[r2SCAN + SOC] monoclinic CdGeAsP in Cc, monoclinic (remark: The undoped crystal's own electrons and holes change the coefficient by 10 μV/K or more up to 10¹⁸ per cm³ at 900 K, and the second set's often at heavier doping and lower temperature too. Those values hang on the gap, and on giving electrons and holes the same relaxation time. r2SCAN usually makes a gap too narrow. HSE06 gives these bands a gap of 1.06 eV): undoped carriers of each sign (600 K) = 1.1e+16 per cm³, undoped carriers of each sign (900 K) = 2.2e+17 per cm³
[r2SCAN + SOC] tetragonal ErBi₂O₄Cl in P4/mmm, tetragonal: undoped carriers of each sign (900 K) = 1.6e+15 per cm³
[HSE06] hexagonal TmAgSn in P6₃mc, hexagonal: undoped carriers of each sign (300 K) = 4.6e+20 per cm³, undoped carriers of each sign (600 K) = 4.8e+20 per cm³, undoped carriers of each sign (900 K) = 5.1e+20 per cm³
[HSE06 + SOC] Sr5Bi3F in I4/mcm: undoped carriers of each sign (300 K) = 5e+17 per cm³, undoped carriers of each sign (600 K) = 2.7e+18 per cm³, undoped carriers of each sign (900 K) = 8.3e+18 per cm³